DFT results

When O interstitial at the asymmetric 64° (8 -9 1 12)/(3 2 -5 -18) grain boundary in hcp Ru (rank 47 among 159 sites, lowest MLIP energy first, solute density 0.8 nm⁻²) is calculated with DFT (r2SCAN) (remark: not checked against measurements), the impurity segregation energy from the most stable site in the ruthenium bulk (negative if the impurity is bound) is -1.57 eV.